Calculated properties

Q: What does r2SCAN give for the (010) surface of CuPS (Pnma) (7.1 Å film)?
A: The electron affinity is 5.27 eV.